Computed values

MACE-MPA-0 (machine-learned potential) run on D03 Fe₃Ga (Fm3̄m) (remark: without LO-TO splitting) finished: highest zone-center phonon frequency = 235 cm-1
vdW-DF-cx run on Ti₂TaIr (P4₂/mmc) (remark: doubtful: it includes the strain energy of another functional's geometry) finished: formation energy = -0.6 eV/atom
MACE-MPA-0 (machine-learned potential) run on TiTaGaAl (Pmmm) (remark: without LO-TO splitting) finished: highest zone-center phonon frequency = 256 cm-1
SevenNet-0 (machine-learned potential) run on K₃RbMgAs₂ (R3m) finished: lowest optical phonon at the zone centre (negative if imaginary) = 36.17 cm⁻¹
HSE06 hybrid DFT run on AgAlSiS₄ (I4̄), biaxially strained by -0.5% in the (001) plane finished: calculated smallest direct gap = 4.253 eV
r2SCAN meta-GGA run on Ba2Zn2SiAl (P-6m2) finished: density = 4.482 g/cm³, mean distance to the nearest neighbour = 2.864 Å, lattice constant a = 4.399 Å, lattice constant c = 10.18 Å, mean distance from the Al site to its 3 nearest neighbours = 2.540 Å
PET-OMat-S (machine-learned potential) run on Zn₃Se₂Te (Pmm2) (remark: without LO-TO splitting) finished: highest zone-center phonon frequency = 216 cm-1
SCAN run on ZrMoS₄ (Pmmn), uniaxial [100] strain of +3.6% finished: density of states within about 0.4 eV of the Fermi level = 0.561 states/eV per atom